DFT results

Compound & Space group & System & Theory & Remark & Result \\
\hline
Nb$_{2}$MoCu & P4/mmm & neutral molybdenum antisite on the niobium site (MoNb), 32-atom cell & HSE06 & - & near-Fermi-level density of states (DOS, window half-width ≈ 0.4 eV) 0.595 states/eV per atom \\
beta-GaSe & P63/mmc & B substituting for Se, 1 in 16 & vdW-DF & doubtful: it includes the strain energy of another functional's geometry & substitutional energy 3.76 eV \\
Ti$_{3}$CuZn$_{2}$CdSi$_{2}$ & Amm2 & - & r2SCAN & - & near-Fermi-level density of states (DOS, window half-width ≈ 0.4 eV) 0.734 states/eV per atom \\
Sr$_{2}$Ni$_{4}$SnSb$_{3}$ & P$\bar{4}$m2 & neutral nickel antisite on the antimony site (NiSb) (4-fold site), 30-atom cell & r2SCAN & - & mean outward NN displacement Δr around the defect -0.044 angstrom; maximum change in position of a host atom 0.182 angstrom \\
TaNbW2 & P4/mmm & Cr substituting for Nb, 1 in 8 & HSE06 & - & near-Fermi-level density of states (DOS, window half-width ≈ 0.4 eV) 0.617 states/eV per atom \\
InAl$_{5}$ & P4/mmm & neutral aluminum-site vacancy (VAl) (site 3 of 3), 54-atom cell & r2SCAN+D3(BJ)-ATM & doubtful & near-Fermi-level density of states (DOS, window half-width ≈ 0.4 eV) 0.349 states/eV per atom \\
Pt$_{3}$Ge$_{2}$ & Cmcm & tin dopant on a germanium site (SnGe) (7-fold site), 1 in 12 & PBEsol & - & substitutional energy 0.23 eV \\
Li$_{2}$PtAl & F$\bar{4}$3m & neutral lithium antisite on the platinum site (LiPt), 64-atom cell & mBEEF & - & near-Fermi-level density of states (DOS, window half-width ≈ 0.4 eV) 0.338 states/eV per atom \\
V$_{4}$W$_{3}$Cr & P4/mmm & - & SevenNet-l3i5 (machine-learned potential) & - & cell volume per atom 14.1 A^3/atom \\
Co4PdNi & Amm2 & (110) surface, 6.4 Å film & r2SCAN & doubtful: it includes the strain energy of another functional's geometry & E$_{surf}$ 2.21 J/m2 \\
Ca$_{2}$MnI$_{6}$ & - & neutral iodine-site vacancy (VI) in a sheet, 36-atom cell & r2SCAN+rVV10 & - & net μ$_{spin}$ per cell 19 μ_B; largest on-site spin moment 4.550 μ_B \\
ScHfPt$_{4}$Al$_{2}$ & P$\bar{6}$m2 & titanium dopant on a hafnium site (TiHf), 1 in 4 & r2SCAN & - & substitutional energy 0.80 eV \\
Mg$_{10}$LaPd$_{2}$ & P$\bar{1}$ & neutral magnesium-site vacancy (VMg) (10-fold site), 26-atom cell & mBEEF & - & near-Fermi-level density of states (DOS, window half-width ≈ 0.4 eV) 0.522 states/eV per atom \\
Au$_{5}$Zn$_{2}$ & C2/c & (001) surface, 11.0 Å film & r2SCAN+D3(BJ)-ATM & doubtful: it includes the strain energy of another functional's geometry & E$_{surf}$ 1.11 J/m2 \\
AuAg$_{2}$Sn & I$\bar{4}$m2 & (100) surface, 6.5 Å film & HSE06 & - & near-Fermi-level density of states (DOS, window half-width ≈ 0.2 eV) 0.264 states/eV per atom \\
CaB$_{2}$C$_{2}$ & I4/mcm & (100) surface, 8.0 Å film & PET-OMAD-S (machine-learned potential) & - & E$_{surf}$ 2.75 J/m2 \\